{"compound": "YInSe3", "space_group": "#161", "method": "TASK", "electron effective mass [m_e]": 0.46}
{"compound": "ThPd2Ge2", "space_group": "#139", "system": "(1 0 0) surface plane, 8.5 Å film", "method": "DFT-r2SCAN", "surface energy [J/m2]": 1.54}
{"compound": "KHS (potassium bisulfide)", "space_group": "#160", "method": "MS0", "calculated widest gap near the Fermi level [eV]": 4.261, "calculated gap between filled and empty levels [eV]": 4.261}
{"compound": "PtB (platinum monoboride)", "system": "slab model of the (11-20) surface, about 9 Å thick, with Pd for the outermost Pt", "method": "DFT-PBEsol", "work function [eV]": 4.82}
{"compound": "Sr2PdCuAs2", "space_group": "P-6m2", "system": "Ba substituting for Sr, 1 in 8", "method": "r2SCAN+rVV10", "remark": "doubtful", "density of states within about 0.4 eV of the Fermi level [states/eV per atom]": 0.265}
{"compound": "YNb2Pd9", "space_group": "#123", "system": "neutral Nb-site vacancy (V(Nb)), 24-atom cell, from the pure elements", "method": "optB88-vdW", "remark": "doubtful: it includes the strain energy of another functional's geometry", "formation energy [eV]": 0.90}
{"compound": "La6Ag5Al", "space_group": "#65", "system": "(0 1 0) surface plane, 8.0 Å film", "method": "BLYP", "work function [eV]": 2.05}
{"compound": "PdNi3GeSi3", "space_group": "#146", "system": "Au incorporated on the Pd sublattice (Au(Pd)), 1 in 4", "method": "DFT-PBEsol", "substitution energy [eV]": 2.01}
{"compound": "Sr3Pd4Bi2Sb2", "space_group": "#164", "system": "In incorporated on the Bi sublattice (In(Bi)), 1 in 8", "method": "AM05", "density of states within about 0.4 eV of the Fermi level [states/eV per atom]": 0.362}
{"compound": "PdAu4In", "space_group": "#12", "system": "neutral Au-site vacancy (V(Au)) (next to 7 Au, 3 In and 2 Pd), 36-atom cell", "method": "DFT-HSE06", "density of states within about 0.4 eV of the Fermi level [states/eV per atom]": 0.262}
{"compound": "Zr2Nb3Fe", "space_group": "#166", "system": "Ru incorporated on the Fe sublattice (Ru(Fe)), 1 in 4", "method": "DFT-PBEsol", "density of states within about 0.4 eV of the Fermi level [states/eV per atom]": 0.926}
{"compound": "Cs5HF4", "space_group": "#87", "system": "neutral H self-interstitial (H(i)), 30-atom cell", "method": "DFT-PBEsol", "largest shift of a host atom [Å]": 0.441}
{"compound": "Ta4NbW5", "space_group": "#123", "method": "SG4", "remark": "doubtful: it includes the strain energy of another functional's geometry", "formation energy [eV/atom]": -0.09}
{"compound": "Ti6PtTe2", "space_group": "#189", "system": "neutral Te-site vacancy (V(Te)), 27-atom cell, from the pure elements", "method": "r2SCAN+SOC", "remark": "doubtful: it includes the strain energy of another functional's geometry", "formation energy [eV]": 4.15}
{"compound": "RuNi4Ag3", "space_group": "#1", "method": "DFT-r2SCAN", "remark": "doubtful", "volume [Å³/atom]": 13.6}
{"compound": "K4AsP3H4", "space_group": "#1", "method": "DFT-PBEsol", "calculated band gap [eV]": 1.68}
{"compound": "Ga5Al2As7", "space_group": "#44", "system": "neutral Ga-site vacancy (V(Ga)) (site 1 of 3), 28-atom cell", "method": "DFT-r2SCAN", "remark": "doubtful", "calculated widest gap near the Fermi level [eV]": 0.803}
{"compound": "Hf3Si2", "space_group": "#127", "system": "In incorporated on the Si sublattice (In(Si)), 1 in 12", "method": "DFT-HSE06", "density of states within about 0.4 eV of the Fermi level [states/eV per atom]": 0.516}
{"compound": "Ni2V2O7 (nickel pyrovanadate)", "space_group": "#15", "method": "HSEsol", "remark": "not the ground state", "largest spin moment on one atom [μB]": 1.708}
{"compound": "SrIrIn2Ga2", "space_group": "#51", "system": "(0 0 1) surface plane, 21.8 Å film", "method": "DFT-r2SCAN", "density of states within about 0.2 eV of the Fermi level [states/eV per atom]": 0.370}
{"compound": "PtAgCu2", "space_group": "#123", "system": "(1 1 0) surface plane, 3.9 Å film", "method": "DFT-HSE06", "remark": "doubtful", "work function [eV]": 5.00}
{"compound": "rock salt tin monotelluride", "method": "r2SCAN+rVV10", "density [g/cm³]": 6.457, "mean distance to the nearest neighbour [Å]": 3.164, "mean distance from Sn to its 9 nearest neighbours [Å]": 3.601, "expt.": "density 6.45 g/cm³ (298 K)"}
{"compound": "GaB2P2Sb", "space_group": "#156", "system": "(11-20) surface plane, 3.6 Å film", "method": "HSEsol", "calculated smallest direct gap [eV]": 2.026}
{"compound": "FeSbO4 (iron(III) antimonate)", "space_group": "#65", "method": "DFT-r2SCAN", "calculated band gap [eV]": 0.57}